Simulation summary

Compound	Symmetry	Method	Remark	Result
MgZn3W4O16	P2	DFT (PBEsol)	doubtful	hole mass (harmonic mean over directions) 2.785 m_e
La2IBr5	Cm	rVV10	-	hole mass (harmonic mean over directions) 0.801 m_e; shear modulus (Hill average) 12.17 GPa; Young's modulus (Hill average) 31.34 GPa; highest zone-centre vibration of the computed cell 157.4 cm⁻¹; energy of mixing from LaI3 and LaBr3 in the Cmcm structure 8.609 meV/atom; Poisson's ratio (Hill average) 0.287